Computed values

BaAg2GeSSe3 (space group Cm) (-2.25% [100] uniaxial strain) was studied in hybrid DFT (HSE06), where its longest distance from Ge to its first shell of neighbours equals 2.355 Å and its mean transverse strain equals 0.592 %.